{"formula": "0.5 ML O(3-fold hollow)/W(110)-(2×1)", "case": "O atom (bonded to 3 W of the surface; one of 2 alike) of reacted RuO4 (split into O2Ru (on W) and 2 × O (on W)), adsorbate coverage of 0.88 per nm²", "xc": "r2SCAN+rVV10", "remark": "other products may be lower", "distance from O to the nearest surface W atom [angstrom]": 2.00, "longest adsorbate–surface O–W bond [angstrom]": 2.11, "height relative to the topmost heavy atom of the surface before adsorption [angstrom]": 0.1}